At the r2SCAN level, substitutional Sn paired with substitutional Si in alpha-Ge (using measured cell parameters, net charge 0) shows a Bader charge of Ge (mean over 3 atoms 3.0 Å from the defect's centre) of -0.09 e, a Bader charge of Ge (mean over 3 atoms 3.3 Å from the defect's centre) of -0.10 e, a Bader charge of Ge (mean over 5 atoms 4.1 Å from the defect's centre) of 0.00 e and a Bader charge of Ge (mean over 3 atoms 5.0 Å from the defect's centre) of 0.00 e.